Computed values

According to r²SCAN+rVV10 shifted to the HSE06 gap, C5H5AgN2O4 in C2/c has a refractive index at 589 nm (along b) of 1.63, a refractive index at 589 nm (at 41° from a) of 1.82 and a refractive index at 589 nm (at 27° from c) of 2.01.